First-principles data

reaction Ru(CH3)Cp(CO)2* → Ru(CH3)Cp(CO)* + CO* on Ru(0001) precovered with 6.3 CH3 per nm², supercell area of 1.59 nm²; harmonic transition-state theory on RPBE//rev-vdW-DF2 (remark: the layer rearranges into a higher form than its reference, and a lower one may exist; the search may have missed a lower arrangement of the layer; may be too fast, as any rise to the separated fragments isn't counted; the reactant is unbound in this method, so this means little); log10(k1/s⁻¹), forward step, T = 200 °C: 10.2; log10(k1/s⁻¹), forward step, T = 300 °C: 10.6; log10(k1/s⁻¹), forward step, T = 400 °C: 10.9
rutile SnO2 (space group P42/mnm), P on O's site, net spin 1 μB at charge +4 and 0 μB at charge +3; HISS (remark: it has rearranged away from the named sites; one charge is never the lowest (negative U); the same atoms are lower as another defect; an unsure charge correction; from an extrapolated curve; such barriers missed their lab check, and real ones can be far lower); classical barrier for electron capture at charge state +4 (configuration-coordinate diagram): 0.01 eV; Marcus electron-capture barrier, q = +4: 0.00 eV; nonradiative hole capture barrier in the Marcus approximation, charge state +3 before capture: 2.02 eV